Compound	Space group	System	Functional	Remark	Result
Ti4AlSiN2	P-6m2	(11-20) surface, 5.9 Å film	PBEsol	-	mean density of states in a window of roughly ±0.2 eV centred on E$_F$ 0.624 states/eV per atom
Ca4Au5In	P4/mmm	(110) surface, 10.1 Å film	HSE06	doubtful	mean density of states in a window of roughly ±0.2 eV centred on E$_F$ 0.542 states/eV per atom
Au$_4$Ag$_3$Al	P4/mmm, No. 123	(110) surface plane, 6.3 Å thick film	PBEsol	doubtful	mean density of states in a window of roughly ±0.2 eV centred on E$_F$ 0.301 states/eV per atom
Fe$_2$Co$_2$Al$_7$	C2/m, No. 12	(010) surface plane, 7.4 Å thick film	r2SCAN	-	mean density of states in a window of roughly ±0.2 eV centred on E$_F$ 0.474 states/eV per atom; spin polarisation in the vicinity of the Fermi level -19.56 %; maximum local spin moment 2.188 μ_B
CaPtZn$_3$	Cmcm, No. 63	-	r2SCAN	-	mean density of states in a window of roughly ±0.2 eV centred on E$_F$ 0.334 states/eV per atom
MgZr2	C2/m	(10-11) surface, 10.9 Å film	HSE06	-	mean density of states in a window of roughly ±0.2 eV centred on E$_F$ 0.738 states/eV per atom
FeCo$_5$Ni$_2$	I4/mmm, No. 139	(100) surface plane, 6.9 Å thick film	r2SCAN	-	mean density of states in a window of roughly ±0.2 eV centred on E$_F$ 0.883 states/eV per atom; spin polarisation in the vicinity of the Fermi level -69.25 %; maximum local spin moment 3.188 μ_B
IrRh$_2$Pt	P4/mmm, No. 123	(110) surface plane, 9.6 Å thick film	LDA	-	mean density of states in a window of roughly ±0.2 eV centred on E$_F$ 1.438 states/eV per atom
Ca$_2$NiCuSn$_4$	Amm2, No. 38	(010) surface plane, 8.7 Å thick film	r²SCAN+rVV10	-	mean density of states in a window of roughly ±0.2 eV centred on E$_F$ 0.470 states/eV per atom
Ir$_2$O$_2$F$_3$	C2/c, No. 15	(001) surface plane, 5.4 Å thick film	PBEsol	-	mean density of states in a window of roughly ±0.2 eV centred on E$_F$ 0.732 states/eV per atom
NbMo	P4/nmm, No. 129	-	HSE06	-	mean density of states in a window of roughly ±0.2 eV centred on E$_F$ 0.524 states/eV per atom
MoGaO$_4$	I4$_1$md, No. 109	(110) surface plane, 9.2 Å thick film	PBEsol	-	mean density of states in a window of roughly ±0.2 eV centred on E$_F$ 0.289 states/eV per atom; spin polarisation in the vicinity of the Fermi level 47.80 %; maximum local spin moment 0.867 μ_B
Au2Zn2In	P4/mbm	-	r2SCAN	-	mean density of states in a window of roughly ±0.2 eV centred on E$_F$ 0.270 states/eV per atom
Zr$_2$Rh$_2$Au	P4/mbm, No. 127	(100) surface plane, 7.3 Å thick film	PBEsol	doubtful: the cells may differ in a second way, such as a distortion that only some of them made, so their differences needn't come from the stated change	mean density of states in a window of roughly ±0.2 eV centred on E$_F$ 0.787 states/eV per atom
MoVS3Se	Pm	sheet, 1 layer	r²SCAN+D3(BJ)	-	mean density of states in a window of roughly ±0.2 eV centred on E$_F$ 0.556 states/eV per atom
Ru$_2$CoNiGe$_4$	Cm, No. 8	(010) surface plane, 9.3 Å thick film	vdW-DF-cx	-	mean density of states in a window of roughly ±0.2 eV centred on E$_F$ 0.584 states/eV per atom
Y$_4$AgZn	P4/mmm, No. 123	(110) surface plane, 10.0 Å thick film	WC	-	mean density of states in a window of roughly ±0.2 eV centred on E$_F$ 1.365 states/eV per atom
VB$_3$	R$\bar{3}$m, No. 166	(11$\bar{2}$0) surface plane, 7.3 Å thick film	HSEsol	-	mean density of states in a window of roughly ±0.2 eV centred on E$_F$ 0.204 states/eV per atom
TiCo$_2$Ge	Fm$\bar{3}$m, No. 225	-	LDA	-	mean density of states in a window of roughly ±0.2 eV centred on E$_F$ 0.845 states/eV per atom; ⟨v$_F$⟩ 1.885 10⁵ m/s; spin polarisation in the vicinity of the Fermi level -16.70 %; maximum local spin moment 0.787 μ_B
Y$_2$ScZr$_3$N$_6$	C2/m, No. 12	(010) surface plane, 4.9 Å thick film	LDA	-	mean density of states in a window of roughly ±0.2 eV centred on E$_F$ 0.528 states/eV per atom
SrNiGa$_3$	I4mm, No. 107	(100) surface plane, 8.5 Å thick film	r2SCAN	-	mean density of states in a window of roughly ±0.2 eV centred on E$_F$ 0.581 states/eV per atom
SrAg$_2$GaGe	I4mm, No. 107	(100) surface plane, 6.7 Å thick film	PBEsol+D3(BJ)	-	mean density of states in a window of roughly ±0.2 eV centred on E$_F$ 0.539 states/eV per atom
ZrTe$_3$	P2$_1$/m, No. 11	nanosheet, 1-layer slab	rVV10	-	mean density of states in a window of roughly ±0.2 eV centred on E$_F$ 0.329 states/eV per atom
WPt5	Cmmm	(100) surface, 7.8 Å film	HISS	-	mean density of states in a window of roughly ±0.2 eV centred on E$_F$ 0.501 states/eV per atom